r2SCAN+rVV10 gives AlSbSiO6 (Pna21) a formation energy of -2.43 eV per atom. r2SCAN+rVV10 gives monoclinic SiTeSe (C2/m) a formation energy of -0.26 eV per atom. r2SCAN+rVV10 gives trigonal Rb<sub>3</sub>Sb<sub>2</sub>I<sub>6</sub>Br<sub>3</sub> (P-3m1) a formation energy of -1.06 eV per atom. r2SCAN+rVV10 gives tetragonal MoO<sub>2</sub>F (P4/mbm) a formation energy of -2.26 eV per atom. r2SCAN+rVV10 predicts that HgBe4Se5 (Cmc21) has a formation energy of -0.76 eV per atom. r2SCAN+rVV10 gives Cu4PSe8 (P2/c) (no spin) a formation energy of -0.11 eV per atom. r2SCAN+rVV10 predicts that Sc2CHF (R-3m) has a formation energy of -1.73 eV per atom. r2SCAN meta-GGA predicts that rhombohedral Bi<sub>2</sub>CaTeSe<sub>3</sub> (R-3m) has a formation energy of -0.93 eV per atom. r2SCAN+rVV10 predicts that monoclinic CdBi<sub>2</sub>S<sub>4</sub> (C2/m) (NM calculation) has a formation energy of -0.55 eV per atom. r2SCAN+U predicts that ZnCo2MnO4 (Pm) has a formation energy of -1.53 eV per atom. r2SCAN meta-GGA gives LaYMo2N6 (P1) a formation energy of -1.08 eV per atom. r2SCAN meta-GGA gives orthorhombic B<sub>6</sub>P (Cmcm) a formation energy of -0.32 eV per atom. When B6P (R-3m) is measured, the formation enthalpy is -129.7 kJ/mol, or -0.19204 eV/atom (298 K, from white phosphorus; uncertainty up to 25 kcal/mol; assumed Debye temperature used, vapour equilibrium).